Simulation summary

| Crystal | System | Method | Remark | Initial-state chemical shift of the Zn 1s binding energy from its mean in the defect-free film [eV] | Defect-induced initial-state shift in the Zn 1s binding energy of the same atom [eV] |
|---|---|---|---|---|---|
| melt-quenched amorphous InGaZnO₄ (quench rate 270 K/ps) | Zn atom (bonded to 4 O; 3.06 Å from the defect) at interstitial H (charge -1; as H on metal; nearest metals In at 1.8 Å, In at 2.8 Å, Zn at 3.1 Å, Ga at 3.1 Å and Zn at 3.3 Å) | DFT-r2SCAN | not checked against measurements; a learned potential made the glass; usually not the lowest form at this charge; without the cell's charged background, about 0.2 eV higher per unit of positive charge; with the core hole its sign may differ | 0.09 | -0.13 |